1. Pb3SeTe2 (space group P-3m1, trigonal), (10-10) surface plane, 3.9 Å film: DFT (PBEsol) surface energy 0.54 J/m²